Calculated properties

| Compound | Space group | Case | Functional | Result |
|---|---|---|---|---|
| ScCrN2 | R-3m | (10-11) surface, ending in half a plane of N over half a plane of Cr, half a plane of N and Sc | r2SCAN | N surface-atom displacement along the outward normal, referenced to the slab center -0.24 Å |
| tetragonal Pt$_{3}$CaP | P4/nmm | (201)-oriented surface, terminated by P over Pt | r2SCAN | P surface-atom displacement along the outward normal, referenced to the slab center -0.05 Å |
| tetragonal VZrSi | P4/nmm | (100)-oriented surface, terminated by VZrSi over VZrSi | r2SCAN | Zr surface-atom displacement along the outward normal, referenced to the slab center -0.09 Å; V surface-atom displacement along the outward normal, referenced to the slab center -0.07 Å; Si surface-atom displacement along the outward normal, referenced to the slab center 0.02 Å |
| monoclinic Ga$_{2}$Pt$_{4}$La$_{3}$ | C2/m | (001)-oriented surface, terminated by Pt over Ga | r2SCAN | Pt surface-atom displacement along the outward normal, referenced to the slab center -0.72 Å |
| orthorhombic Sn$_{2}$MgO$_{3}$ | Pnma | (100)-oriented surface, terminated by O over MgSn and Sn | r2SCAN | O surface-atom displacement along the outward normal, referenced to the slab center -0.25 Å |
| Zr3Te2 | I4/mmm | (001) surface, ending in Te over Zr | r2SCAN+rVV10 | Te surface-atom displacement along the outward normal, referenced to the slab center 0.01 Å |
| hexagonal Zn$_{4}$AuZr | P6/mmm | (0001)-oriented surface, terminated by a half-occupied layer of Au over 2 Zn | r2SCAN | Au surface-atom displacement along the outward normal, referenced to the slab center -0.36 Å |
| tetragonal Pd$_{5}$YAs | P4/mmm | (001)-oriented surface, terminated by a half-occupied layer of As over 2 Pd | r2SCAN | As surface-atom displacement along the outward normal, referenced to the slab center -0.39 Å |
| tetragonal CoLuC | P4$_{2}$/mmc | (001)-oriented surface, terminated by a half-occupied layer of Lu over CoC | r2SCAN | Lu surface-atom displacement along the outward normal, referenced to the slab center -0.25 Å |
| triclinic MnNa$_{2}$P$_{2}$O$_{7}$ | P-1 | (001)-oriented surface, terminated by NaO over P | r2SCAN+U | Na surface-atom displacement along the outward normal, referenced to the slab center -0.14 Å; O surface-atom displacement along the outward normal, referenced to the slab center 0.02 Å |
| Heusler Rh2CuSn | Fm-3m | (110) surface, ending in Rh2CuSn over Rh2CuSn | r2SCAN | Rh surface-atom displacement along the outward normal, referenced to the slab center -0.10 Å; Cu surface-atom displacement along the outward normal, referenced to the slab center 0.00 Å; Sn surface-atom displacement along the outward normal, referenced to the slab center 0.11 Å |
| orthorhombic BeZnTe$_{2}$ | Pmn2$_{1}$ | (110)-oriented surface, terminated by BeZnTe2 over BeZnTe2 | r2SCAN+rVV10 | Zn surface-atom displacement along the outward normal, referenced to the slab center -0.48 Å; Be surface-atom displacement along the outward normal, referenced to the slab center -0.70 Å |
| monoclinic FeCuY$_{2}$O$_{6}$ | P2$_{1}$/c | (10-1)-oriented surface, terminated by 2 O over O | r2SCAN+U | O surface-atom displacement along the outward normal, referenced to the slab center -0.20 Å |
| Br4 Cs2 Zn1 | Pnma, #62 | (010) slab, terminated by Br over Cs2ZnBr2 | r2SCAN+rVV10 | Br surface-atom displacement along the outward normal, referenced to the slab center -0.11 Å |
| hexagonal Ga$_{3}$IrSc$_{3}$Si$_{2}$ | P-62m | (10-10)-oriented surface, terminated by Sc over Si | r2SCAN | Sc surface-atom displacement along the outward normal, referenced to the slab center -0.16 Å |
| tetragonal Pd$_{2}$YbGe$_{2}$ | I4/mmm | (001)-oriented surface, terminated by a half-occupied layer of Yb over Ge | r2SCAN | Yb surface-atom displacement along the outward normal, referenced to the slab center -0.45 Å |
| monoclinic NbP$_{2}$ | C2/m | (20-1)-oriented surface, terminated by P over P and Nb | r2SCAN | P surface-atom displacement along the outward normal, referenced to the slab center -0.06 Å |
| triclinic K$_{2}$CdCr$_{2}$O$_{8}$·2H$_{2}$O | P-1 | (110)-oriented surface, terminated by O over O and H | r2SCAN | O surface-atom displacement along the outward normal, referenced to the slab center 0.03 Å |
| Zr3Te4 | C2/m | (20-1) surface, ending in Te over Te and Zr | r2SCAN+rVV10 | Te surface-atom displacement along the outward normal, referenced to the slab center -0.01 Å |
| monoclinic Sc$_{6}$Te$_{2}$Se | C2/m | (310)-oriented surface, terminated by Te over Sc | r2SCAN | Te surface-atom displacement along the outward normal, referenced to the slab center 0.10 Å |
| ZnIn2SnSb4 | I-42m | (101) surface, ending in half a plane of Zn over Sb | r2SCAN+rVV10 | Zn surface-atom displacement along the outward normal, referenced to the slab center -1.10 Å |
| Sr2SeS | P4/mmm | (100) surface, ending in half a plane of SrS over SrSe | r2SCAN+rVV10 | Sr surface-atom displacement along the outward normal, referenced to the slab center -0.14 Å; S surface-atom displacement along the outward normal, referenced to the slab center -0.17 Å |
| rhombohedral Zr$_{2}$MgN | R-3m | (10-11)-oriented surface, terminated by a half-occupied layer of Mg over Zr | r2SCAN | Mg surface-atom displacement along the outward normal, referenced to the slab center -0.12 Å |
| orthorhombic CoFeB | Fmmm | (111)-oriented surface, terminated by Co over B | r2SCAN | Co surface-atom displacement along the outward normal, referenced to the slab center -0.10 Å |
| hexagonal InRhU | P-62m | (10-10)-oriented surface, terminated by a half-occupied layer of InRhU over In | r2SCAN | In surface-atom displacement along the outward normal, referenced to the slab center -0.19 Å; Rh surface-atom displacement along the outward normal, referenced to the slab center -1.71 Å; U surface-atom displacement along the outward normal, referenced to the slab center -0.52 Å |
| K2NiF4-type Rb2MgF4 | I4/mmm | (100) surface, ending in Rb2MgF4 over Rb2MgF4 | r2SCAN | Mg surface-atom displacement along the outward normal, referenced to the slab center -0.14 Å; F surface-atom displacement along the outward normal, referenced to the slab center -0.02 Å; Rb surface-atom displacement along the outward normal, referenced to the slab center -0.01 Å |
| cubic Rh$_{2}$P | Fm-3m | (110)-oriented surface, terminated by Rh$_{2}$P over Rh$_{2}$P | r2SCAN | Rh surface-atom displacement along the outward normal, referenced to the slab center -0.06 Å; P surface-atom displacement along the outward normal, referenced to the slab center -0.06 Å |
| Heusler SnHfPd$_{2}$ | - | (100)-oriented surface, terminated by a half-occupied layer of Pd over HfSn | r2SCAN | Pd surface-atom displacement along the outward normal, referenced to the slab center -0.32 Å |
| rock-salt CaTe | - | (210)-oriented surface, terminated by a half-occupied layer of CaTe over CaTe | r2SCAN+rVV10 | Ca surface-atom displacement along the outward normal, referenced to the slab center -0.19 Å; Te surface-atom displacement along the outward normal, referenced to the slab center 0.09 Å |
| rock-salt HgTe | - | (210)-oriented surface, terminated by a half-occupied layer of HgTe over HgTe | r2SCAN+rVV10 | Hg surface-atom displacement along the outward normal, referenced to the slab center -0.21 Å; Te surface-atom displacement along the outward normal, referenced to the slab center 0.00 Å |
| YRh2 | Fd-3m | (100) surface, ending in half a plane of Y over 2 Rh | r2SCAN | Y surface-atom displacement along the outward normal, referenced to the slab center -0.24 Å |
| orthorhombic Ru$_{3}$Mo | Pmmn | (100)-oriented surface, terminated by Ru3Mo over Ru3Mo | r2SCAN | Mo surface-atom displacement along the outward normal, referenced to the slab center -0.12 Å; Ru surface-atom displacement along the outward normal, referenced to the slab center -0.07 Å |